Compound & Symmetry & Method & Heat of formation [eV per atom] \\
\hline
Ca2NiPtIn4 & Amm2 & r²SCAN & -0.63 \\
Tl2PdHgCl6 & C2/m & r²SCAN & -0.94 \\
Mo2PtS6 & C2/m & rVV10 & -0.67 \\
BaGa$_4$Ge$_3$ & P4/mmm, tetragonal & GGA-PBEsol & -0.23 \\
Al$_4$N$_2$PAs & Cm, monoclinic & GGA-PBEsol & -0.59 \\
Ba$_3$SrCu$_2$O$_4$Se$_2$ & I4mm, tetragonal & HSE & -1.83 \\
Y4Te3Se4 & C2/m & r²SCAN & -1.85 \\
AgCu2SbTe4 & I-42m & r²SCAN & -0.08 \\